First-principles data

La3CSb (Cmcm, #63)
functional: r²SCAN+rVV10
band centre from the Fermi level (filled shells, Sb 5s): -9.21 eV
electrons per atom (filled shells, Sb 5p): 3.7
band centre from the Fermi level (filled shells, Sb 5p): -2.48 eV

RhGeTe4 (C2/m, #12)
functional: r²SCAN+rVV10
band centre from the Fermi level (filled shells, Te 5s): -11.42 eV
electrons per atom (filled shells, Te 5p): 4.1
band centre from the Fermi level (filled shells, Te 5p): -3.16 eV

Ba2InBiP (P21/m)
functional: r²SCAN+rVV10
band centre from the Fermi level (filled shells, Bi 6s): -10.99 eV
electrons per atom (filled shells, Bi 6p): 4.0
band centre from the Fermi level (filled shells, Bi 6p): -2.26 eV
electrons per atom (filled shells, P 3p): 4.6
band centre from the Fermi level (filled shells, P 3p): -2.13 eV

Cu2MnAlSe4 (I-4, #82)
functional: DFT (r2SCAN)
band centre from the Fermi level (filled shells, Se 4p): -3.35 eV

La4GeTe3 (I4/mmm, #139)
functional: r²SCAN+rVV10
band centre from the Fermi level (filled shells, Ge 4p): -1.51 eV
electrons per atom (filled shells, Te 5s): 1.6
band centre from the Fermi level (filled shells, Te 5s): -12.11 eV
electrons per atom (filled shells, Te 5p): 4.4
band centre from the Fermi level (filled shells, Te 5p): -3.87 eV

Y6Ge2SbSe3 (C2/m, #12)
functional: r²SCAN+rVV10
band centre from the Fermi level (filled shells, Sb 5s): -9.79 eV
electrons per atom (filled shells, Sb 5p): 3.9
band centre from the Fermi level (filled shells, Sb 5p): -2.76 eV
electrons per atom (filled shells, Se 4p): 4.7
band centre from the Fermi level (filled shells, Se 4p): -4.54 eV

YAsSe (P4/nmm, #129)
functional: DFT (r2SCAN)
band centre from the Fermi level (filled shells, Se 4p): -2.45 eV

Mn4SnTe8 (R-3m, #166)
functional: r²SCAN+rVV10
band centre from the Fermi level (filled shells, Te 5s): -11.29 eV
electrons per atom (filled shells, Te 5p): 4.5
band centre from the Fermi level (filled shells, Te 5p): -2.79 eV

La6GeAs3S2 (C2/m)
functional: r²SCAN+rVV10
band centre from the Fermi level (filled shells, Ge 4p): -1.10 eV
electrons per atom (filled shells, As 4s): 1.5
band centre from the Fermi level (filled shells, As 4s): -10.26 eV
electrons per atom (filled shells, As 4p): 3.8
band centre from the Fermi level (filled shells, As 4p): -2.31 eV
electrons per atom (filled shells, S 3p): 4.6

La2Ni3CuP4 (P-4m2, #115)
functional: DFT (r2SCAN)
band centre from the Fermi level (filled shells, Cu 3d): -3.61 eV
electrons per atom (filled shells, P 3p): 3.7
band centre from the Fermi level (filled shells, P 3p): -4.21 eV

Ba2SnBi3 (Pnma)
functional: r²SCAN+rVV10
band centre from the Fermi level (filled shells, Bi 6s): -10.77 eV
electrons per atom (filled shells, Bi 6p): 3.9
band centre from the Fermi level (filled shells, Bi 6p): -2.21 eV

Sr2MnInS5 (Cmc21, #36)
functional: DFT (r2SCAN)
band centre from the Fermi level (filled shells, S 3p): -2.41 eV

ZrTeSe (C2/m)
functional: r²SCAN+rVV10
band centre from the Fermi level (filled shells, Se 4p): -3.32 eV

CmCuZnP2 (P3m1, #156)
functional: DFT (r2SCAN)
band centre from the Fermi level (filled shells, Zn 3d): -8.25 eV
electrons per atom (filled shells, P 3p): 4.2
band centre from the Fermi level (filled shells, P 3p): -3.89 eV

Bi4SeS2 (R-3m, #166)
functional: r²SCAN+rVV10
band centre from the Fermi level (filled shells, S 3p): -3.70 eV

Sc4C2Bi (R-3m, #166)
functional: DFT (r2SCAN)
band centre from the Fermi level (filled shells, Bi 6p): -3.29 eV

La5Se5S2 (C2/m, #12)
functional: r²SCAN+rVV10
band centre from the Fermi level (filled shells, S 3p): -3.95 eV

PtInSb (F-43m, #216)
functional: DFT (r2SCAN)
band centre from the Fermi level (filled shells, Sb 5s): -9.90 eV
electrons per atom (filled shells, Sb 5p): 3.2
band centre from the Fermi level (filled shells, Sb 5p): -4.23 eV

La8CSe4S3 (R-3m, #166)
functional: r²SCAN+rVV10
band centre from the Fermi level (filled shells, Se 4p): -4.09 eV
electrons per atom (filled shells, S 3p): 4.5
band centre from the Fermi level (filled shells, S 3p): -4.67 eV

Pa3Sb4 (I-43d)
functional: r²SCAN+rVV10
band centre from the Fermi level (filled shells, Sb 5p): -2.85 eV

ordered LaSe0.5S0.5 (Pmmn, #59)
functional: r²SCAN+rVV10
band centre from the Fermi level (filled shells, S 3p): -4.68 eV

Cu5Sn2S7 (Cc, #9)
functional: DFT (r2SCAN)
band centre from the Fermi level (filled shells, S 3p): -4.06 eV

LaZrFe2Ge2C (Cm)
functional: DFT (r2SCAN)
band centre from the Fermi level (filled shells, C 2p): -3.52 eV

Y2MnNi3As4 (P-4m2)
functional: DFT (r2SCAN)
band centre from the Fermi level (filled shells, As 4s): -12.13 eV
electrons per atom (filled shells, As 4p): 3.8
band centre from the Fermi level (filled shells, As 4p): -4.55 eV